Simulation summary

[PBEsol ΔSCF on r2SCAN+rVV10 geometries] clean amorphous HfO2, surface O atom (bonded to H and 2 Hf; 0.5 Å below the adsorbate-free surface's top heavy atom) beside reacted EtSH (split into C2H5S (on Hf) and H (on O)), surface concentration Γ = 0.84 nm⁻² (remark: its lab check passed, but had no case like this; one small patch, and a learned potential made the glass; other products may be lower): core-level O 1s binding energy (from the vacuum level of the adsorbate-free surface, calibrated to one measured line) = 536.99 eV, core-level O 1s binding-energy shift (relative to the substrate's own line) = 1.21 eV